First-principles data

(100)-oriented Si slab with a 2×1 reconstruction and every dimer atom singly terminated by Br, one impact of a neutral 25 eV Ar atom, incident along the normal, on a line that passes 0.93 Å from Br 2.1 Å above the top and 0.70 Å from Si at the top, slab at 0 K, depths below the host's highest atom, negative above it | r2SCAN molecular dynamics (remark: one trajectory, not a mean) | kinetic energy of the slab (at 38.5 fs): 11.42 eV | kinetic energy of the slab (at 47.4 fs): 11.90 eV | kinetic energy of the slab (at 69.7 fs): 12.36 eV | kinetic energy of the slab (at 97.2 fs): 16.67 eV | kinetic energy of the slab (at 117.9 fs): 13.04 eV | kinetic energy of the slab (at 159.9 fs): 9.60 eV
fluorinated monoclinic HfO2(-111), with 18.3 F per nm², one impact of a neutral 25 eV Ar atom, incident along the normal, aimed at a point 0.1 Å from the middle of the widest gap between the top atoms, on a line that passes 1.73 Å from F 1.0 Å above the top and 1.85 Å from F 0.3 Å above the top, slab at 0 K, depths below the host's highest atom, negative above it | r2SCAN molecular dynamics (remark: one trajectory, not a mean) | kinetic energy of the slab (at 132.7 fs): 6.64 eV | kinetic energy of the slab (at 174.6 fs): 7.57 eV
clean W(100), one impact of a neutral 25 eV He atom, incident along the normal, on a line that passes 0.35 Å from W 1.5 Å below the top and 1.87 Å from W 3.1 Å below the top, slab at 0 K, depths below the host's highest atom, negative above it | r2SCAN molecular dynamics (remark: one trajectory, not a mean) | kinetic energy of the slab (at 76.4 fs): 0.73 eV
clean Pt(111), one impact of a neutral 4 eV Xe atom, approach at 45° from perpendicular, extrapolated incoming path passing two first-layer Pt atoms at 1.31 and 1.61 Å, target temperature 0 K, depth increasing inward from the highest host atom | r2SCAN molecular dynamics (remark: one trajectory, not a mean) | kinetic energy of the slab (at 449 fs): 0.45 eV